bare Ge(100) in the p(2×2) buckled-dimer reconstruction, C atom (in CH3; bonded to 3 H, and to Ge of the surface) of reacted Pt(MeCp)Me3 (split into C8H13Pt (on Ge) and CH3 (on Ge)), coverage 0.78 × 10¹⁴ cm⁻² by HSE06 ΔSCF on r2SCAN+rVV10 geometries (remark: not checked against measurements; other products may be lower) => core-level C 1s binding-energy shift (relative to C bonded to 3 H and Pt in gaseous Pt(MeCp)Me3) -0.90 eV
amorphous SiO$_{2}$ surface at a coverage of 4.1 OH per nm², C atom (in a molecule with no bond to the surface; bonded to 3 H and N) of intact adsorbed HNEtMe, coverage 0.69 × 10¹⁴ cm⁻² by r2SCAN ΔSCF on r2SCAN+rVV10 geometries (remark: not checked against measurements; one small patch, and a learned potential made the glass; the surface is metastable, as it has a lower form; at best metastable, as a reacted form is lower) => core-level C 1s binding-energy shift (relative to C bonded to 3 H and N in gaseous HNEtMe) 0.11 eV, initial-state part of the C 1s shift (relative to C bonded to 3 H and N in gaseous HNEtMe) 0.89 eV, final-state (screening) part of the C 1s shift (relative to C bonded to 3 H and N in gaseous HNEtMe) -0.78 eV
hydroxylated ($\bar{1}$11) face of monoclinic-phase HfO$_{2}$ bearing 2.3 terminal and 2.3 bridging OH groups per square nanometer, C atom (bonded to 3 H and N) of intact adsorbed HNEtMe, coverage 0.76 × 10¹⁴ cm⁻² by PBEsol ΔSCF on r2SCAN+rVV10 geometries (remark: not checked against measurements) => core-level C 1s binding-energy shift (relative to C bonded to 3 H and N in gaseous HNEtMe) -0.80 eV
NH$_{2}$/NH-terminated a-Si$_{3}$N$_{4}$ (4.3 NH$_{2}$ nm⁻², 4.3 NH nm⁻²), C atom (bonded to 3 H and N; C-N 1.45 Å; one of 7 alike) of intact adsorbed Zr(NMe2)4, coverage 0.86 × 10¹⁴ cm⁻² by r2SCAN ΔSCF on r2SCAN+rVV10 geometries (remark: not checked against measurements; one small patch, and a learned potential made the glass; the surface is metastable, as it has a lower form; partly dissociated, with a bond stretched by over 18%; a bond of the surface opens) => ΔE$_{B}$ C 1s relative to Zr(NMe2)4 in the gas phase, C with 3 H and N neighbours, averaged over 8 atoms -0.76 eV, initial-state part of the C 1s shift (relative to C bonded to 3 H and N in gaseous Zr(NMe2)4, a mean over 8 such atoms) 0.14 eV, core-hole screening (final-state) term of the C 1s binding energy shift w.r.t. C with 3 H and one N neighbors in gas-phase TDMAZ, a mean over 8 such atoms -0.90 eV
bare bixbyite In2O3(111), C atom (in C3H9Si; bonded to 3 H and Si; C-Si 1.88 Å) of the adsorbed product of the step SiMe3(NMe2) → SiMe3* + NMe2*, coverage 0.56 per nm² by PBEsol ΔSCF on r2SCAN+rVV10 geometries (remark: not checked against measurements; the product may have lower forms) => C 1s core-level shift (CLS) from the C site with 3 H and one Si as nearest neighbors in an isolated DMATMS molecule -0.20 eV
pristine TiN (100) facet, C atom (in C4H10O3P; bonded to 3 H and C) of reacted BuPO3H2 (split into C4H10O3P (on Ti) and H (on Ti)), coverage 0.56 × 10¹⁴ cm⁻² by PBEsol ΔSCF on r2SCAN+rVV10 geometries (remark: not checked against measurements; other products may be lower; the hole is probably overscreened in this small cell; a charge-transfer final state, so the main line may lie higher) => core-level C 1s binding-energy shift (relative to C bonded to 3 H and C in gaseous BuPO3H2, after adding the adsorbate-free surface's work function) -1.57 eV
H–Si(110) (one Si–H bond per top-layer atom), C atom (in CH3O2; bonded to 2 H and 2 O) of reacted HCOOH (turned into CH3O2 (with H from the slab, on Si)), coverage 0.80 × 10¹⁴ cm⁻² by r2SCAN ΔSCF on r2SCAN+rVV10 geometries (remark: not checked against measurements; other products may be lower) => ΔBE(C 1s) vs. C bonded to H and 2 O in HCOOH(g) -3.10 eV, initial-state effect on the carbon 1s binding-energy shift with respect to C bound to H and 2 O in gas-phase HCOOH -0.76 eV, ΔE$_{FS}$(C 1s) relative to C bonded to H and 2 O in gaseous HCOOH -2.34 eV
clean ($\bar{1}$11) face of ZrO$_{2}$ in the monoclinic phase, C atom (in C2H6N; bonded to 3 H and N; C-N 1.43 Å) of reacted Zr(NMe2)4 (split into C6H18N3Zr (on O and Zr) and C2H6N (on Zr)), coverage 0.75 × 10¹⁴ cm⁻² by HSE06 ΔSCF on r2SCAN+rVV10 geometries (remark: not checked against measurements; other products may be lower) => ΔE$_{B}$ C 1s relative to Zr(NMe2)4 in the gas phase, C with 3 H and N neighbours, averaged over 8 atoms -0.55 eV